First-principles data

NdThSb2 (I41/amd) was studied in r²SCAN+rVV10, where its crystallographic density D_x equals 7.99 g/cm3, its energy above the convex hull of competing phases equals -3 meV/atom and its total DOS at the Fermi energy equals 0.43 per eV per atom.